Compound & Case & Functional & Remark & ⁹¹Zr hyperfine interaction tensor eigenvalue closest to zero [MHz] & Zirconium-91 principal hyperfine coupling (intermediate in magnitude) [MHz] & ⁹¹Zr principal hyperfine coupling constant of largest magnitude [MHz] \\
\hline
baddeleyite (zirconia) & C_O, charge +3, spin 1/2, on the O site with 3 Zr at a mean 2.09 Å, about C1 symmetry, nucleus: Zr with 6 O at 2.06 to 2.21 Å and 1 C at 2.33 Å, 2.33 Å from the atom with the most spin & DFT-HSE06 & the isotropic part is numerically unsure by about 3 MHz; the isotropic part lacks core polarization & 5.83 & 14.9 & -24.6 \\